Computed values

r2SCAN run on InAlP2 (P-4m2) with Sn on 12.5% of the Al sites (1.4×10²¹ cm⁻³), ordered alloy, periodic array of neutral dopants, at the undoped r2SCAN lattice, no spin-orbit coupling (remark: not checked against measurements; its carriers are neither clearly free nor bound) finished: share of the conduction band edge on Sn = 5.4 %, spin splitting of the conduction band edge (minority minus majority) = 0.027 eV
LAK on r²SCAN geometries run on Sn-doped AlSb (F-43m, 2.7×10²⁰ cm⁻³, 1.56% of Al sites substituted), periodic array of neutral dopants, at the undoped r2SCAN+rVV10 lattice, no spin-orbit coupling (remark: not checked against measurements) finished: share of the conduction band edge on Sn = 8.8 %, spin splitting of the conduction band edge (minority minus majority) = -0.084 eV